Relaxed structures from a DFT study of interstitial O at the C core of the 90° Shockley partial in SiC (F-43m)

They can include metastable forms and reference structures, such as a clean host or a free molecule. Learned potentials proposed many of the starting structures, and made any amorphous part.

The defect in the perfect supercell (C288OSi288), relaxed in r2SCAN:
577
Lattice="16.0065 -15.0911 0 16.0065 15.0911 0 0 0 12.3218" pbc="T T T"
C 16.005 -13.207 0
Si 17.784 -12.577 0
C 12.449 -10.691 0
C 17.785 -10.69 -0.001
Si 14.227 -10.062 -0.001
Si 19.564 -10.06 -0.001
C 8.893 -8.173 0.001
C 14.227 -8.176 -0.001
Si 10.671 -7.546 0
C 10.67 -5.659 0
Si 7.116 -5.029 0.001
Si 12.448 -5.031 -0.001
C 7.115 -3.142 0.001
C 12.449 -3.145 -0.001
Si 3.559 -2.514 0.002
Si 8.893 -2.514 0
C 3.558 -0.627 0.001
C 8.893 -0.628 0
C 14.228 -0.632 0
C 30.231 -0.635 0
Si 5.337 0.002 0.001
Si 10.671 -0.001 0.001
Si 16.006 -0.002 -0.001
C 5.337 1.889 0
C 10.672 1.885 0.002
C 16.007 1.884 0.003
Si 7.116 2.519 0
Si 12.453 2.509 0.005
Si 17.785 2.515 0.001
Si 28.455 2.513 -0.001
C 7.118 4.407 -0.001
C 12.455 4.394 0.011
C 17.787 4.401 0.006
C 23.12 4.405 0
Si 8.896 5.038 -0.001
Si 14.233 5.025 0.011
Si 19.565 5.032 0.003
Si 24.899 5.032 0
C 14.235 6.912 0.018
C 19.566 6.918 0.005
Si 16.014 7.544 0.012
Si 21.344 7.548 0.003
C 16.016 9.431 0.012
C 21.345 9.434 0.003
Si 17.793 10.061 0.006
C 17.787 11.948 0.003
Si 14.222 12.57 0
Si 16.004 15.088 0.001
Si 10.728 7.444 0.082
Si 12.565 10.039 0.084
C 10.924 9.252 0.379
Si 15.116 -12.578 1.54
C 15.117 -10.691 1.54
C 20.455 -10.688 1.539
Si 11.56 -10.062 1.54
Si 16.895 -10.061 1.539
C 11.559 -8.175 1.54
C 16.895 -8.175 1.538
C 22.239 -8.172 1.537
Si 8.004 -7.544 1.541
Si 13.338 -7.547 1.539
Si 18.674 -7.545 1.536
C 8.004 -5.658 1.541
C 13.337 -5.661 1.539
C 18.673 -5.659 1.534
C 24.032 -5.665 1.538
Si 9.782 -5.03 1.54
Si 15.114 -5.032 1.537
Si 20.453 -5.03 1.53
C 25.8 -3.162 1.54
C 4.448 -3.142 1.542
C 9.781 -3.144 1.54
C 15.115 -3.146 1.538
C 20.453 -3.144 1.53
Si 6.226 -2.513 1.541
Si 11.559 -2.516 1.54
Si 16.893 -2.516 1.535
Si 22.233 -2.517 1.526
Si 27.566 -2.529 1.544
C 0.89 -0.629 1.541
C 6.225 -0.627 1.541
C 11.56 -0.63 1.541
C 16.894 -0.63 1.538
C 22.23 -0.629 1.53
C 27.567 -0.637 1.537
Si 2.668 0.001 1.541
Si 8.004 0.001 1.541
Si 13.339 -0.004 1.541
Si 18.672 0 1.535
Si 24.009 -0.001 1.53
Si 29.343 -0.005 1.541
C 2.669 1.887 1.54
C 8.004 1.887 1.541
C 13.341 1.88 1.546
C 18.674 1.887 1.54
C 24.008 1.887 1.536
C 29.345 1.883 1.54
Si 4.447 2.517 1.54
Si 9.783 2.514 1.542
Si 15.119 2.511 1.545
Si 20.451 2.517 1.537
Si 25.787 2.514 1.538
C 9.787 4.401 1.544
C 20.453 4.403 1.542
C 25.788 4.401 1.54
Si 6.228 5.034 1.54
Si 16.899 5.029 1.548
Si 22.231 5.033 1.54
C 22.232 6.919 1.542
Si 18.679 7.547 1.547
Si 8.016 7.551 1.543
C 18.681 9.433 1.547
Si 20.457 10.063 1.544
C 15.12 11.943 1.544
Si 16.898 12.576 1.543
C 15.121 4.397 1.551
Si 11.581 4.993 1.575
C 11.606 6.854 1.613
C 16.902 6.916 1.552
Si 13.37 7.524 1.579
C 13.415 9.411 1.614
Si 15.161 10.054 1.577
Si 25.832 -5.061 1.667
C 16.006 -13.206 3.08
Si 17.785 -12.576 3.08
C 12.449 -10.691 3.08
C 17.785 -10.69 3.079
Si 14.227 -10.062 3.079
Si 19.564 -10.06 3.079
C 8.892 -8.173 3.081
C 14.227 -8.176 3.079
C 19.565 -8.174 3.077
Si 10.67 -7.546 3.08
Si 16.005 -7.547 3.078
Si 21.345 -7.544 3.075
C 10.67 -5.66 3.08
C 16.003 -5.661 3.076
C 21.343 -5.658 3.07
Si 7.116 -5.029 3.082
Si 12.447 -5.032 3.079
Si 17.781 -5.03 3.072
Si 23.125 -5.033 3.068
C 28.462 -3.153 3.087
C 7.115 -3.142 3.081
C 12.448 -3.146 3.079
C 17.782 -3.144 3.073
C 23.121 -3.145 3.067
Si 3.56 -2.513 3.083
Si 8.893 -2.515 3.081
Si 14.226 -2.518 3.078
Si 19.56 -2.514 3.068
Si 24.902 -2.518 3.069
C 3.558 -0.627 3.082
C 8.893 -0.629 3.081
C 14.227 -0.632 3.081
C 19.56 -0.628 3.073
C 24.898 -0.63 3.071
C 30.235 -0.632 3.082
Si 0 -0.001 3.082
Si 5.337 0.002 3.081
Si 10.671 -0.002 3.082
Si 16.005 -0.002 3.079
Si 21.339 0.002 3.069
Si 26.677 -0.003 3.075
C 5.337 1.888 3.081
C 10.673 1.883 3.084
C 16.007 1.884 3.084
C 21.34 1.889 3.075
C 26.677 1.884 3.078
Si 7.116 2.517 3.081
Si 12.457 2.499 3.094
Si 17.785 2.515 3.081
Si 23.118 2.518 3.074
Si 28.455 2.513 3.079
C 7.117 4.403 3.081
C 12.464 4.374 3.109
C 17.787 4.401 3.086
C 23.119 4.405 3.079
Si 8.898 5.03 3.085
Si 14.239 5.017 3.1
Si 19.564 5.032 3.083
Si 24.898 5.032 3.079
C 8.903 6.915 3.086
C 14.25 6.902 3.114
C 19.567 6.918 3.086
Si 10.687 7.533 3.125
Si 16.023 7.541 3.101
Si 21.344 7.549 3.083
C 16.038 9.428 3.11
C 21.345 9.435 3.084
Si 12.467 10.05 3.126
Si 17.804 10.061 3.095
C 17.789 11.948 3.085
Si 14.231 12.571 3.086
C 10.691 9.418 3.202
Si 15.117 -12.577 4.62
C 15.117 -10.691 4.62
C 20.454 -10.688 4.62
Si 11.559 -10.061 4.62
Si 16.895 -10.062 4.619
C 11.559 -8.175 4.62
C 16.894 -8.175 4.618
C 22.233 -8.172 4.618
Si 8.004 -7.543 4.621
Si 13.337 -7.547 4.619
Si 18.672 -7.545 4.615
C 8.005 -5.657 4.622
C 13.335 -5.661 4.618
C 18.668 -5.659 4.611
C 24.007 -5.657 4.617
Si 9.782 -5.03 4.621
Si 15.112 -5.032 4.615
Si 20.445 -5.028 4.605
C 4.449 -3.142 4.623
C 9.782 -3.144 4.621
C 15.114 -3.146 4.617
C 20.446 -3.141 4.607
C 25.785 -3.142 4.618
Si 6.227 -2.513 4.622
Si 11.56 -2.517 4.62
Si 16.89 -2.516 4.613
Si 22.224 -2.511 4.601
Si 27.565 -2.518 4.621
C 0.89 -0.629 4.622
C 6.226 -0.627 4.622
C 11.561 -0.631 4.622
C 16.893 -0.63 4.617
C 22.226 -0.624 4.608
C 27.565 -0.631 4.619
Si 2.668 0.001 4.622
Si 8.004 0.001 4.622
Si 13.341 -0.007 4.625
Si 18.67 0.002 4.613
Si 24.004 0.006 4.606
Si 29.344 -0.002 4.62
C 2.668 1.887 4.621
C 8.005 1.887 4.622
C 13.344 1.875 4.632
C 18.673 1.888 4.619
C 24.006 1.892 4.613
C 29.344 1.885 4.62
Si 4.447 2.517 4.621
Si 9.784 2.513 4.624
Si 15.121 2.508 4.629
Si 20.45 2.519 4.615
Si 25.786 2.516 4.616
C 9.787 4.399 4.626
C 15.126 4.393 4.637
C 20.453 4.405 4.621
C 25.787 4.403 4.619
Si 6.226 5.032 4.62
Si 11.569 5.018 4.64
Si 16.902 5.027 4.631
Si 22.23 5.036 4.618
C 16.907 6.913 4.638
C 22.232 6.921 4.622
Si 8.006 7.548 4.62
Si 13.352 7.537 4.648
Si 18.682 7.546 4.63
C 18.687 9.432 4.633
Si 15.132 10.057 4.641
Si 20.46 10.063 4.627
C 15.122 11.944 4.627
Si 16.899 12.575 4.625
Si 25.788 -5.03 4.668
C 11.575 6.902 4.656
C 13.358 9.424 4.657
C 21.327 -5.655 6.146
Si 17.771 -5.03 6.148
Si 23.103 -5.023 6.137
C 23.108 -3.135 6.141
Si 19.551 -2.511 6.145
Si 24.886 -2.501 6.137
C 24.89 -0.616 6.147
Si 21.333 0.009 6.146
Si 23.115 2.529 6.15
C 16.006 -13.206 6.161
Si 17.785 -12.576 6.161
C 12.448 -10.69 6.16
C 17.784 -10.69 6.16
Si 14.227 -10.062 6.16
Si 19.562 -10.06 6.159
C 8.893 -8.172 6.161
C 14.225 -8.176 6.159
C 19.56 -8.174 6.157
Si 10.671 -7.545 6.16
Si 16.003 -7.547 6.157
Si 21.337 -7.542 6.154
C 10.671 -5.659 6.161
C 15.997 -5.661 6.154
Si 7.117 -5.029 6.163
Si 12.448 -5.032 6.16
C 7.115 -3.142 6.162
C 12.449 -3.146 6.16
C 17.776 -3.144 6.151
C 28.456 -3.146 6.164
Si 3.559 -2.514 6.164
Si 8.893 -2.514 6.161
Si 14.227 -2.519 6.16
C 3.558 -0.628 6.162
C 8.893 -0.628 6.162
C 14.229 -0.634 6.163
C 19.557 -0.625 6.151
C 30.233 -0.631 6.162
Si -0.001 -0.001 6.162
Si 5.336 0.001 6.162
Si 10.672 -0.001 6.162
Si 16.007 -0.004 6.161
Si 26.672 0.003 6.155
C 5.336 1.888 6.161
C 10.673 1.885 6.165
C 16.009 1.882 6.166
C 21.338 1.894 6.153
C 26.675 1.889 6.158
Si 7.115 2.517 6.162
Si 12.454 2.509 6.17
Si 17.787 2.514 6.163
Si 28.454 2.515 6.16
C 7.115 4.404 6.161
C 12.456 4.394 6.179
C 17.79 4.399 6.169
C 23.118 4.411 6.157
Si 8.895 5.031 6.164
Si 14.234 5.025 6.176
Si 19.567 5.031 6.165
Si 24.898 5.034 6.159
C 8.895 6.918 6.163
C 14.237 6.911 6.185
C 19.569 6.917 6.169
Si 10.676 7.541 6.184
Si 16.015 7.542 6.177
Si 21.346 7.548 6.165
C 10.675 9.429 6.187
C 16.016 9.429 6.18
C 21.348 9.434 6.166
Si 12.455 10.058 6.184
Si 17.793 10.06 6.171
C 17.788 11.947 6.166
Si 14.229 12.574 6.165
Si 15.116 -12.577 7.701
C 15.115 -10.691 7.7
C 20.452 -10.688 7.7
Si 11.56 -10.059 7.7
Si 16.893 -10.062 7.7
C 11.56 -8.174 7.701
C 16.89 -8.177 7.698
C 22.227 -8.171 7.697
Si 8.005 -7.543 7.702
Si 13.338 -7.547 7.7
Si 18.666 -7.546 7.695
Si 24.003 -7.539 7.694
C 8.005 -5.657 7.703
C 13.336 -5.661 7.7
C 18.649 -5.66 7.685
C 23.988 -5.649 7.673
Si 9.783 -5.03 7.702
Si 15.114 -5.033 7.698
Si 20.415 -5.026 7.673
Si 25.77 -5.018 7.668
C 4.448 -3.143 7.704
C 9.782 -3.144 7.702
C 15.115 -3.147 7.699
C 20.433 -3.138 7.682
C 25.771 -3.127 7.673
Si 6.226 -2.514 7.703
Si 11.56 -2.516 7.701
Si 16.892 -2.517 7.696
Si 22.205 -2.498 7.67
Si 27.559 -2.511 7.694
C 0.889 -0.63 7.703
C 6.226 -0.627 7.702
C 11.561 -0.63 7.702
C 16.895 -0.631 7.7
C 22.219 -0.613 7.682
C 27.561 -0.626 7.697
Si 2.668 0 7.702
Si 8.004 0.001 7.702
Si 13.341 -0.004 7.703
Si 18.672 0 7.696
Si 23.992 0.034 7.673
Si 29.343 0 7.7
C 2.667 1.886 7.701
C 8.004 1.888 7.702
C 13.342 1.881 7.708
C 18.675 1.886 7.702
C 24.001 1.91 7.687
C 29.343 1.886 7.7
Si 4.446 2.516 7.701
Si 9.784 2.515 7.704
Si 15.121 2.511 7.707
Si 20.452 2.518 7.698
Si 25.785 2.522 7.696
C 9.784 4.402 7.705
C 15.123 4.397 7.713
C 20.455 4.404 7.703
C 25.788 4.406 7.699
Si 6.224 5.033 7.7
Si 11.564 5.029 7.715
Si 16.901 5.028 7.71
Si 22.232 5.035 7.701
C 11.562 6.918 7.728
C 16.903 6.914 7.714
C 22.234 6.92 7.704
Si 13.342 7.543 7.723
Si 18.68 7.545 7.709
C 13.339 9.43 7.728
C 18.681 9.432 7.709
Si 15.12 10.059 7.716
Si 20.458 10.062 7.706
C 15.118 11.945 7.706
Si 16.897 12.575 7.705
C 16.005 -13.206 9.241
Si 17.784 -12.577 9.241
C 12.449 -10.689 9.241
C 17.783 -10.691 9.24
Si 14.227 -10.062 9.241
Si 19.561 -10.061 9.24
C 8.893 -8.172 9.242
C 14.226 -8.176 9.24
C 19.556 -8.176 9.237
Si 10.671 -7.545 9.242
Si 16.004 -7.547 9.239
Si 21.329 -7.543 9.232
C 10.671 -5.659 9.242
C 16.001 -5.661 9.239
C 21.28 -5.656 9.203
Si 7.117 -5.029 9.243
Si 12.449 -5.031 9.241
Si 17.777 -5.031 9.235
Si 23.025 -5.014 9.165
C 7.115 -3.143 9.243
C 12.449 -3.145 9.241
C 17.78 -3.145 9.236
C 23.088 -3.122 9.199
C 28.451 -3.142 9.237
Si 3.558 -2.514 9.244
Si 8.893 -2.514 9.242
Si 14.227 -2.518 9.24
Si 19.557 -2.514 9.231
Si 24.851 -2.43 9.165
C 3.557 -0.628 9.242
C 8.893 -0.628 9.242
C 14.229 -0.632 9.242
C 19.561 -0.628 9.236
C 24.874 -0.571 9.203
C 30.232 -0.63 9.242
Si -0.002 -0.001 9.242
Si 5.336 0.001 9.242
Si 10.672 -0.001 9.242
Si 16.007 -0.003 9.241
Si 21.338 0.005 9.232
Si 26.67 0.01 9.233
C 5.336 1.888 9.241
C 10.673 1.886 9.244
C 16.009 1.883 9.246
C 21.341 1.891 9.238
C 26.676 1.894 9.238
Si 7.114 2.517 9.242
Si 12.453 2.51 9.246
Si 17.787 2.514 9.243
Si 23.118 2.523 9.237
Si 28.455 2.517 9.24
C 7.114 4.405 9.241
C 17.788 4.4 9.248
C 23.12 4.407 9.242
Si 8.893 5.032 9.242
Si 19.566 5.031 9.245
Si 24.899 5.033 9.241
C 8.889 6.921 9.236
C 19.568 6.917 9.248
Si 21.345 7.548 9.245
C 10.653 9.445 9.22
C 21.346 9.434 9.245
Si 17.791 10.06 9.248
C 17.787 11.947 9.245
Si 14.226 12.575 9.243
C 12.455 4.396 9.251
Si 14.233 5.027 9.253
C 14.234 6.913 9.259
Si 10.661 7.548 9.263
Si 16.012 7.543 9.253
C 16.014 9.429 9.252
Si 12.444 10.07 9.264
Si 25.556 -4.865 10.462
C 23.884 -5.64 10.664
C 25.727 -3.03 10.662
Si 15.116 -12.578 10.781
C 15.116 -10.691 10.781
C 20.453 -10.688 10.78
Si 11.56 -10.061 10.781
Si 16.895 -10.062 10.781
C 11.56 -8.175 10.782
C 16.893 -8.176 10.78
C 22.23 -8.169 10.776
Si 8.004 -7.544 10.783
Si 13.338 -7.547 10.781
Si 18.671 -7.546 10.779
Si 24.005 -7.524 10.759
C 8.005 -5.658 10.783
C 13.337 -5.66 10.781
C 18.666 -5.66 10.777
Si 9.782 -5.03 10.782
Si 15.114 -5.032 10.78
Si 20.442 -5.029 10.771
C 4.448 -3.143 10.784
C 9.782 -3.144 10.782
C 15.116 -3.146 10.78
C 20.448 -3.143 10.771
Si 6.226 -2.513 10.783
Si 11.56 -2.516 10.781
Si 16.893 -2.517 10.778
Si 22.225 -2.511 10.764
Si 27.544 -2.519 10.76
C 0.889 -0.63 10.783
C 6.225 -0.627 10.782
C 11.561 -0.63 10.782
C 16.895 -0.631 10.78
C 22.228 -0.625 10.772
C 27.561 -0.629 10.777
Si 2.668 0 10.783
Si 8.004 0.001 10.782
Si 13.34 -0.004 10.783
Si 18.673 0 10.778
Si 24.004 0.01 10.772
Si 29.34 -0.002 10.781
C 2.668 1.887 10.781
C 8.004 1.888 10.782
C 13.341 1.882 10.786
C 18.675 1.886 10.782
C 24.007 1.894 10.779
C 29.343 1.885 10.781
Si 4.447 2.517 10.781
Si 9.783 2.515 10.784
Si 15.12 2.512 10.786
Si 20.453 2.517 10.78
Si 25.787 2.518 10.78
C 9.784 4.403 10.783
C 15.121 4.398 10.791
C 20.454 4.403 10.784
C 25.788 4.404 10.781
Si 6.225 5.035 10.78
Si 11.566 5.022 10.789
Si 16.899 5.029 10.789
Si 22.232 5.034 10.783
C 11.565 6.911 10.799
C 16.901 6.915 10.792
C 22.233 6.919 10.784
Si 13.345 7.541 10.8
Si 18.678 7.546 10.788
C 13.346 9.43 10.8
C 18.68 9.432 10.788
Si 15.127 10.059 10.79
Si 20.457 10.062 10.785
C 15.117 11.945 10.784
Si 16.897 12.576 10.785
O 25.953 -5.135 11.974
C 19.564 -8.174 12.319
Si 16.005 -7.547 12.32
Si 21.344 -7.543 12.318
C 16.003 -5.661 12.319
C 21.344 -5.658 12.313
Si 17.781 -5.031 12.318
Si 23.13 -5.029 12.297
C 28.439 -3.166 12.317
C 17.783 -3.145 12.317
C 23.122 -3.146 12.303
Si 14.227 -2.518 12.32
Si 19.561 -2.515 12.314
Si 24.9 -2.525 12.298
C 19.562 -0.628 12.317
C 24.898 -0.631 12.313
Si 21.34 0.001 12.315
Si 26.675 -0.004 12.319
C 21.341 1.888 12.319
C 26.676 1.885 12.32
Si 23.119 2.519 12.32
C 8.907 6.939 12.316
